| compound | space group | theory | remark | net moment [μB per atom] |
|---|---|---|---|---|
| Ba2GeO4 | #62 | r2SCANh | - | 0.0 |
| NaSrP | P-62m | r2SCAN+rVV10 | - | 0.0 |
| Rb2HgZn2GeTe6 | #15 | r2SCAN+rVV10 | - | 0.0 |
| Ti3GeN | #63 | DFT-r2SCAN | - | 0.0 |
| CoNi3Be5 | #156 | DFT-r2SCAN | - | 0.0 |
| MgGe3N4 | P212121 | r2SCAN+rVV10 | - | 0.0 |
| LiLuSi | F-43m | DFT-r2SCAN | - | 0.0 |
| LaSc2Te4 | #63 | r2SCAN+rVV10 | - | 0.0 |
| KNa3Li(CN2)2(N3) | #12 | DFT-r2SCAN | - | 0.0 |
| MoNCl | #11 | DFT-r2SCAN | - | 0.0 |
| ZrCoSn | P-62m | DFT-r2SCAN | - | 0.0 |
| K2ZnTiSe4 | #121 | DFT-PBEsol | - | 0.0 |
| KInBr2 | #63 | HSE06+D3 | - | 0.0 |
| ordered PbI1.5Cl0.5 | #31 | rev-vdW-DF2 | - | 0.0 |
| ScAl7As | #129 | DFT-r2SCAN | - | 0.0 |
| Zr3Nb13 | #221 | DFT-r2SCAN | - | 0.0 |
| Ag2Mg5Cd3I12Br6 | #150 | r2SCAN+rVV10 | - | 0.0 |
| LaAlWO6 | #149 | DFT-r2SCAN | - | 0.0 |
| CaYAlSi2 | Pnma | DFT-r2SCAN | - | 0.0 |
| LaDyO3 | P3m1 | DFT-r2SCAN | 4f moments left out | 0.0 |
| Nb5SiBi2 | I4/mcm | DFT-r2SCAN | - | 0.0 |
| Pt5Al2O4 | R-3m | DFT-r2SCAN | - | 0.0 |
| TlCuS | #129 | DFT-r2SCAN | - | 0.0 |
| MgNiMnF6 | #113 | r2SCAN+U | - | 0.0 |
| Ge(SeO3)2 | #147 | r2SCAN+rVV10 | - | 0.0 |
| MgHgAs8 | P21 | DFT-r2SCAN | - | 0.0 |
| ZnTcO3 | #29 | DFT-r2SCAN | - | 0.0 |
| ordered Hf0.25Zr0.75O2 | #121 | DFT-r2SCAN | - | 0.0 |
| Mg2Ti6Zn | #139 | DFT (LDA) | - | 0.0 |
| Sc2NbC2N | #164 | DFT-r2SCAN | - | 0.0 |
| Ti12Ir2PtSi | #202 | DFT-r2SCAN | - | 0.0 |
| MgZn3Sb8O16 | C222 | r2SCAN+rVV10 | - | 0.0 |